PBEsol on HSE06 geometries predicts that the (C_N–Y_Al) defect complex in aluminum nitride (charge 0, spin 1/2, about C3v symmetry, nucleus: Al with 4 N at 1.88 to 1.89 Å, 4.19 Å from the atom with the most spin, mean of 6 alike) has a ²⁷Al nuclear quadrupole coupling constant (NQCC) of 1.13 MHz and an atomic spin population (Voronoi partitioning) of 0.003 electrons.

HSE06 gives the (Ge_Al–Zn_Al) defect complex in α-alumina (charge -1, spin 1/2, about C3 symmetry, nucleus: Al with 6 O at 1.83 to 2.00 Å, 3.46 Å from the atom with the most spin, mean of 3 alike) (remark: this charge is never the stable one) a ²⁷Al nuclear quadrupole coupling constant (NQCC) of 2.28 MHz, a ηQ of 0.56, an atomic spin population (Voronoi partitioning) of 0.003 electrons, a PAW-sphere s spin population of the atom of 0.001 electrons, a l = 1 component of the spin population in the atom's PAW sphere of 0.001 electrons and a d-orbital spin population in the atom's PAW sphere of 0.001 electrons.